{"formula": "Si(001)-(2×1):H surface with SB steps of the nonrebonded type, bare only at the reaction site", "case": "reaction SiH3* + H* → SiH2* + H2(g) (elimination from an adsorbed fragment; the group's H leaves with the other site's H) at two neighbouring atoms of a step's edge (Si-SiH3 and Si-H), 4.73 nm² simulation cell", "xc": "transition-state theory on HSE06-D3(BJ)//r2SCAN+rVV10", "remark": "not checked against measurements", "log10 of the rate constant in s⁻¹ at 400 °C": -6.6, "log10 of the rate constant in s⁻¹ at 600 °C": -2.1, "log10 of the rate constant in s⁻¹ at 800 °C": 0.8, "log10 of the rate constant in s⁻¹ at 1000 °C": 2.7}
{"formula": "α-cristobalite SiO2(101) with 4.9 single silanols per nm²", "case": "reaction O-GaMe2* → O-Ga(CH2)* + CH4 (hydrogen transfer between ligands; following O-H* + GaMe3 → O-GaMe2* + CH4; the grafted Ga is bonded to one O and one OH of the surface), 1.63 nm² cell", "xc": "transition-state theory on rev-vdW-DF2//r2SCAN+rVV10", "remark": "not checked against measurements; a lower path may exist", "log10 of the rate constant in s⁻¹ at 100 °C": -33.2, "log10 of the rate constant in s⁻¹ at 200 °C": -23.4, "log10 of the rate constant in s⁻¹ at 300 °C": -17.0, "log10 of the rate constant in s⁻¹ at 400 °C": -12.4}
{"formula": "otherwise clean Si(001)-2×1, with its top layer of Ge", "case": "reaction CH(CH3)2* → H* + C3H6(g) (β-hydride elimination; the group's β H atom goes to a surface Ge atom that is two bonds from its site) at the two atoms of one dimer (Ge-CH(CH3)2 and Ge-H), computational cell spanning 2.36 nm^2", "xc": "transition-state theory on RPBE//r2SCAN+rVV10", "remark": "not checked against measurements; a spin crossing wasn't calculated; a state with two lone dangling bonds may have a lower, spin-polarized form; the products lie above the transition state", "log₁₀(k/s⁻¹) for barrier crossing at 400 °C": 1.1, "log₁₀(k/s⁻¹) for barrier crossing at 600 °C": 3.9, "log₁₀(k/s⁻¹) for barrier crossing at 800 °C": 5.7, "log₁₀(k/s⁻¹) for barrier crossing at 1000 °C": 6.9}
{"formula": "H-covered Ge(110) surface, apart from the reacting sites", "case": "reaction Si4H10(g) → Si2H5* + Si2H5* (dissociative adsorption) at two bonded surface atoms (bare Ge and bare Ge), 1.36 nm² simulation cell", "xc": "transition-state theory on HSE06-D3(BJ)//r2SCAN+rVV10", "remark": "r2SCAN+rVV10 missed its lab check on barriers", "log10 of the rate constant in s⁻¹ from the adsorbed state at 300 °C": 5.5, "log10 of the rate constant in s⁻¹ from the adsorbed state at 400 °C": 6.5, "log10 of the rate constant in s⁻¹ from the adsorbed state at 500 °C": 7.3}
{"formula": "hydroxylated monoclinic HfO₂(1̄11) with 2.3 terminal and 2.3 bridging OH/nm²", "case": "reaction O-H* + SiH2(NEt2)2 → O-SiH2(NEt2)* + HNEt2 (first ligand exchange), 1.31 nm² simulation cell", "xc": "transition-state theory on rev-vdW-DF2//r2SCAN+rVV10", "remark": "r2SCAN+rVV10 missed its lab check on barriers; a barrierless path may exist; a higher saddle may lie on the way; a lower path may exist; the products lie above the transition state; the reference surface relaxed to a lower form", "log10 of the rate constant in s⁻¹ from the adsorbed state at 100 °C": 10.5, "log10 of the rate constant in s⁻¹ from the adsorbed state at 200 °C": 10.9, "log10 of the rate constant in s⁻¹ from the adsorbed state at 300 °C": 11.1, "log10 of the rate constant in s⁻¹ from the adsorbed state at 400 °C": 11.3}